Calculated properties

crystal  space group  case  method  remark  result
ordered TiSi₀.₅Ge₀.₅(0 1 0)  P6̄m2, no. 187  5.2-Å-thick slab  PBEsol  -  average nearest-neighbor distance ⟨d_NN⟩ 2.508 Å; geometric slab thickness excluding atomic radii 3.923 Å; minimum distance between any two atoms 2.492 Å
CoNiGe₂(0 1 0)  Pmc2₁, no. 26  6.0-Å-thick slab  PBE  -  average nearest-neighbor distance ⟨d_NN⟩ 2.310 Å; geometric slab thickness excluding atomic radii 4.502 Å; minimum distance between any two atoms 2.292 Å
B2 TiOs(1 1 0)  -  13.0-Å-thick slab  PBEsol  -  average nearest-neighbor distance ⟨d_NN⟩ 2.603 Å; geometric slab thickness excluding atomic radii 10.87 Å; minimum distance between any two atoms 2.521 Å
YSn₃(1 1 1)  Pm3̄m, no. 221  8.0-Å-thick slab  LDA  -  average nearest-neighbor distance ⟨d_NN⟩ 3.159 Å; geometric slab thickness excluding atomic radii 5.465 Å; minimum distance between any two atoms 3.072 Å
BaAg₂SnSe₄(0 1 0)  I222, no. 23  11.1-Å-thick slab  PBEsol  -  average nearest-neighbor distance ⟨d_NN⟩ 2.620 Å; geometric slab thickness excluding atomic radii 10.59 Å; minimum distance between any two atoms 2.508 Å
TaWMo(0 1 0)  Fmm2, no. 42  11.5-Å-thick slab  PBE  -  average nearest-neighbor distance ⟨d_NN⟩ 2.732 Å; geometric slab thickness excluding atomic radii 9.257 Å; minimum distance between any two atoms 2.694 Å
Si₂GeP₃  -  two-dimensional crystal  PBE  -  average nearest-neighbor distance ⟨d_NN⟩ 2.295 Å; vertical distance between the top and bottom atoms 4.900 Å; unit-cell parameter a 3.567 Å; b 20.76 Å; mean separation ⟨d⟩ between germanium and its 4 closest neighbors 2.370 Å; mean separation ⟨d⟩ between silicon and its 4 closest neighbors 2.315 Å
MnCu₂(0001)  P3̄m1, no. 164  12.5-Å-thick slab  LDA  doubtful  average nearest-neighbor distance ⟨d_NN⟩ 2.430 Å; geometric slab thickness excluding atomic radii 10.33 Å; minimum distance between any two atoms 2.430 Å
ordered Ge₀.₅Si₀.₅O₂(1 1 0)  C222₁, no. 20  10.0-Å-thick slab  r2SCAN  -  average nearest-neighbor distance ⟨d_NN⟩ 1.650 Å; geometric slab thickness excluding atomic radii 6.604 Å; minimum distance between any two atoms 1.610 Å
AuCu₃Sn₄(101̄0)  P3̄m1, no. 164  3.7-Å-thick slab  PBE  -  average nearest-neighbor distance ⟨d_NN⟩ 2.612 Å; geometric slab thickness excluding atomic radii 2.127 Å; minimum distance between any two atoms 2.558 Å
ordered Ga₀.₈Al₀.₂As₀.₈Sb₀.₂(0 1 0)  Cm, no. 8  6.1-Å-thick slab  PBEsol  -  average nearest-neighbor distance ⟨d_NN⟩ 2.464 Å; geometric slab thickness excluding atomic radii 4.843 Å; minimum distance between any two atoms 2.429 Å
fluorite-type SrCl2  Fm-3m  (111) surface, 8.0 Å film  PBEsol  doubtful  average nearest-neighbor distance ⟨d_NN⟩ 2.982 Å; minimum distance between any two atoms 2.962 Å
bismuth  -  slab cut parallel to the (112̄0) plane, approximately 12 Å thick, with In on the outermost Bi sites  PBE  -  average nearest-neighbor distance ⟨d_NN⟩ 3.093 Å; vertical distance between the top and bottom atoms 8.577 Å; shortest interatomic distance between a substituted site and the remainder of the film 3.096 Å
B19 MoIr(1 0 0)  Pmma, no. 51  13.4-Å-thick slab  PBE  -  average nearest-neighbor distance ⟨d_NN⟩ 2.655 Å; geometric slab thickness excluding atomic radii 11.05 Å; minimum distance between any two atoms 2.628 Å
α-V2O5  Pmmn  (010) surface, 5.8 Å film  PBEsol  -  average nearest-neighbor distance ⟨d_NN⟩ 1.699 Å; geometric slab thickness excluding atomic radii 4.386 Å; minimum distance between any two atoms 1.599 Å
TiNiGe(0 1 0)  Pnma, no. 62  3.7-Å-thick slab  PBEsol  -  average nearest-neighbor distance ⟨d_NN⟩ 2.356 Å; geometric slab thickness excluding atomic radii 2.397 Å; minimum distance between any two atoms 2.330 Å